Computed values

C solute in (001)-oriented Si (+2.4% strain) in contact with Sb at Δμ = −0.48 eV was studied in r²SCAN, where its surface formation energy equals 0.770 J m⁻², its chemical potential at which the surface clears equals -1.13 eV, its avg. surface stress equals 0.0793 N/m and its distance in μ from phase coexistence equals 0.61 eV.